DFT results

compound & space group & system & functional & remark & result \\
\hline
Cu2HgGeSe3Te & No. 8 & silicon replacing germanium, 1/4 substitution & hybrid DFT (HSE06) & - & density of states within about 0.4 eV of the Fermi level 0.021 states/eV per atom \\
Zr3IrRhAuZn3 & P3 & - & N12 & - & density of states within about 0.4 eV of the Fermi level 0.633 states/eV per atom \\
ordered Hf1.5Zr0.5Co & No. 26 & gold replacing cobalt (next to 5 Hf and 2 Zr), 1/8 substitution & BEEF-vdW & - & density of states within about 0.4 eV of the Fermi level 0.795 states/eV per atom \\
TaSn4Se10 & No. 164 & arsenic replacing selenium (site 2 of 5), 1/30 substitution & r2SCAN+D3(BJ) & - & density of states within about 0.4 eV of the Fermi level 0.248 states/eV per atom \\
Sc2WRh9 & No. 123 & cadmium replacing scandium, 1/8 substitution & r2SCAN+SOC & - & density of states within about 0.4 eV of the Fermi level 0.809 states/eV per atom \\
LuCr4Al8 & No. 139 & - & DFT (r2SCAN) & doubtful: the cells may be in different spin or electronic states, so their differences needn't come from the stated change & density of states within about 0.4 eV of the Fermi level 0.532 states/eV per atom; spin polarisation near the Fermi level -12.19 %; largest spin moment on one atom 1.075 μB \\
Zr2Zn3Al3 & No. 47 & scandium replacing zirconium, 1/8 substitution & r2SCAN+SOC & - & density of states within about 0.4 eV of the Fermi level 0.277 states/eV per atom \\
Y8InSn5 & I-4 & neutral Y-on-Sn antisite (site 2 of 2), 28-atom cell & DFT (PBEsol) & - & density of states within about 0.4 eV of the Fermi level 0.806 states/eV per atom \\
Nb5Ru3 & No. 123 & neutral niobium on the ruthenium site (site 2 of 2), 32-atom supercell & r2SCAN+rVV10 & - & density of states within about 0.4 eV of the Fermi level 0.918 states/eV per atom \\
LaZnAl & No. 62 & - & DFT (LDA) & - & density of states within about 0.4 eV of the Fermi level 0.586 states/eV per atom \\
CaLaSe2 & I41/amd & neutral Se vacancy, 32-atom cell & DFT (LDA) & - & density of states within about 0.4 eV of the Fermi level 0.397 states/eV per atom \\
TiRu2Pt2Al3 & P4mm & - & DFT (PBEsol) & - & density of states within about 0.4 eV of the Fermi level 0.349 states/eV per atom \\
HfZrTi2Si8 & No. 25 & - & HSE12 & - & density of states within about 0.4 eV of the Fermi level 0.196 states/eV per atom \\
Ti3Ta2NbRu6 & No. 42 & vanadium replacing titanium (site 3 of 3), 1/6 substitution & hybrid DFT (HSE06) & - & density of states within about 0.4 eV of the Fermi level 0.583 states/eV per atom; spin polarisation near the Fermi level 15.22 %; net spin moment of the cell 2.455 μB; largest spin moment on one atom 2.168 μB \\
HfTiNbN3 & No. 156 & - & AM05 & doubtful: the result may have an error that comes from the set-up or the analysis & density of states within about 0.4 eV of the Fermi level 0.409 states/eV per atom \\
RhPd3Ge4 & Pm & - & DFT (PBEsol) & - & density of states within about 0.4 eV of the Fermi level 0.283 states/eV per atom \\
CaMg2Rh & Cmcm & - & DFT (r2SCAN) & - & density of states within about 0.4 eV of the Fermi level 0.447 states/eV per atom \\
Y2Nb16C9 & No. 12 & intermediate pair configuration & r2SCAN+SOC & - & density of states within about 0.4 eV of the Fermi level 0.559 states/eV per atom \\
RhAl5 & No. 140 & zinc replacing aluminum (2-fold site), 1/20 substitution & hybrid DFT (HSE06) & - & density of states within about 0.4 eV of the Fermi level 0.278 states/eV per atom \\
TaPtSe2Te2 & No. 164 & phosphorus replacing selenium, 1/8 substitution & BEEF-vdW & - & density of states within about 0.4 eV of the Fermi level 0.417 states/eV per atom \\
Ti5MnIr6 & No. 10 & vanadium replacing titanium (next to 8 Ir and 4 Ti), 1/10 substitution & DFT (PBEsol) & not the ground state & density of states within about 0.4 eV of the Fermi level 0.818 states/eV per atom; spin polarisation near the Fermi level -11.26 %; net spin moment of the cell 7.239 μB; largest spin moment on one atom 3.156 μB \\
Y4Ru3Rh & No. 123 & neutral missing rhodium atom, 32-atom supercell & HLE17 & - & density of states within about 0.4 eV of the Fermi level 0.573 states/eV per atom \\
ZrTi2NbN4 & No. 99 & - & HSE12s & - & density of states within about 0.4 eV of the Fermi level 0.334 states/eV per atom \\
Mn2CoIn & No. 216 & neutral missing manganese atom (next to 4 Co and 4 Mn), 32-atom supercell & N12 & doubtful & density of states within about 0.4 eV of the Fermi level 0.817 states/eV per atom; spin polarisation near the Fermi level 32.94 %; net spin moment of the cell 9.315 μB; largest spin moment on one atom 2.913 μB \\
Y2RhSi2 & No. 12 & - & r2SCAN-L & - & density of states within about 0.4 eV of the Fermi level 0.625 states/eV per atom \\
Pt3NiCuAl3 & No. 146 & neutral missing aluminum atom, 32-atom supercell & hybrid DFT (HSE06) & - & density of states within about 0.4 eV of the Fermi level 0.306 states/eV per atom \\
Sc2Co3Ga & P63/mmc & - & HISS & doubtful: it relaxed to a cell whose proportions differ from the given one's by over 8% & density of states within about 0.4 eV of the Fermi level 0.396 states/eV per atom \\
AuAg2In & No. 164 & neutral indium on the gold site, 36-atom supercell & DFT (PBEsol) & doubtful & density of states within about 0.4 eV of the Fermi level 0.324 states/eV per atom \\
AuSbTe & No. 12 & - & DFT (r2SCAN) & - & density of states within about 0.4 eV of the Fermi level 0.265 states/eV per atom \\
CsCl-type RuSi & - & arsenic replacing ruthenium, 1/16 substitution & DFT (r2SCAN) & - & density of states within about 0.4 eV of the Fermi level 0.214 states/eV per atom \\
Ta4AuC3 & No. 194 & boron replacing carbon (site 2 of 2), 16.7% B doping & DFT (r2SCAN) & - & density of states within about 0.4 eV of the Fermi level 0.380 states/eV per atom \\
La3Pt4Zn2Cd2 & No. 44 & - & vdW-DF-cx & - & density of states within about 0.4 eV of the Fermi level 0.532 states/eV per atom \\